DFT results

At the GGA-PBEsol level, NaSrAu2 (space group Fm-3m) shows a net moment of 0.00 μB per atom.
At the r²SCAN level, SmBiV2O8 (space group I-4m2) (remark: 4f moments left out) shows a net moment of 0.00 μB per atom.
According to GGA-PBEsol, La4N3 (space group Pm-3m) has a net moment of 0.00 μB per atom.
At the GGA-PBEsol level, LaCoGe (space group P4/nmm) (remark: the magnetic order is undecided) shows a net moment of 0.12 μB per atom.
At the r²SCAN level, CoNi2ZnN (space group P4/mmm) shows a net moment of 0.35 μB per atom.
According to r²SCAN+rVV10, lanthanum(II) chloride (LaCl2) (space group I4/mmm) has a net moment of 0.00 μB per atom.
At the r²SCAN level, Cs2LiVO4 (space group Cmc21) shows a net moment of 0.00 μB per atom.
According to r²SCAN, PbFCl-type LaSeF (space group P4/nmm) has a net moment of 0.00 μB per atom.
At the r²SCAN level, Tl2AgCuS2 (space group Pccm) shows a net moment of 0.00 μB per atom.
At the GGA-PBE level, W2AlB4 (space group Immm) shows a net moment of 0.00 μB per atom.
According to r²SCAN+rVV10, cubic CaZrF6 (space group Fm-3m) has a net moment of 0.00 μB per atom.
According to r²SCAN, lithium yttrium double molybdate (LiYMo2O8) (space group P-1) has a net moment of 0.00 μB per atom.